Hg3CdS4 [Pmn21, No. 31] by r2SCAN+rVV10 shifted to the HSE06 gap => calculated optical absorption onset relative to Eg 0.03 eV, direct-transition absorption onset at α = 10 × 10⁴ cm⁻¹ 2.32 eV, α at 589 nm (direct transitions only) 9.0 per μm, photovoltaic efficiency limit of a 0.5 μm film from direct optical transitions 28.3 %
CuPdGaO4 [Imma] by r2SCAN shifted to the HSE06 gap => calculated optical absorption onset relative to Eg 0.38 eV, direct-transition absorption onset at α = 10 × 10⁴ cm⁻¹ 1.29 eV, α at 589 nm (direct transitions only) 59 per μm, photovoltaic efficiency limit of a 0.5 μm film from direct optical transitions 18.8 %
AgCuF4 [P21/c, No. 14] by r2SCAN shifted to the HSE06 gap => calculated optical absorption onset relative to Eg 0.11 eV, direct-transition absorption onset at α = 10 × 10⁴ cm⁻¹ 2.28 eV, α at 589 nm (direct transitions only) 0.00 per μm, photovoltaic efficiency limit of a 0.5 μm film from direct optical transitions 16.0 %
SrInAlS4 [Cmcm] by r2SCAN+rVV10 shifted to the HSE06 gap => calculated optical absorption onset relative to Eg 0.56 eV, direct-transition absorption onset at α = 10 × 10⁴ cm⁻¹ 4.23 eV, α at 589 nm (direct transitions only) 0.00 per μm, photovoltaic efficiency limit of a 0.5 μm film from direct optical transitions 3.3 %
YIn2AlSe6 [C2/c, No. 15] by r2SCAN+rVV10 shifted to the HSE06 gap => calculated optical absorption onset relative to Eg 0.34 eV, direct-transition absorption onset at α = 10 × 10⁴ cm⁻¹ 2.92 eV, α at 589 nm (direct transitions only) 0.00 per μm, photovoltaic efficiency limit of a 0.5 μm film from direct optical transitions 13.5 %
La2PaPuN6 [P21/c, No. 14] by r2SCAN shifted to the HSE06 gap => calculated optical absorption onset relative to Eg 0.28 eV, direct-transition absorption onset at α = 10 × 10⁴ cm⁻¹ 2.39 eV, α at 589 nm (direct transitions only) 0.41 per μm, photovoltaic efficiency limit of a 0.5 μm film from direct optical transitions 17.3 %
KAlP [C2/m, No. 12] by r2SCAN shifted to the HSE06 gap => calculated optical absorption onset relative to Eg 1.06 eV, direct-transition absorption onset at α = 10 × 10⁴ cm⁻¹ 2.67 eV, α at 589 nm (direct transitions only) 0.41 per μm, photovoltaic efficiency limit of a 0.5 μm film from direct optical transitions 8.6 %
Ba6Fe25S27 [P-4m2, No. 115] by r2SCAN shifted to the HSE06 gap => calculated optical absorption onset relative to Eg 0.13 eV, direct-transition absorption onset at α = 10 × 10⁴ cm⁻¹ 1.15 eV, α at 589 nm (direct transitions only) 37 per μm, photovoltaic efficiency limit of a 0.5 μm film from direct optical transitions 26.7 %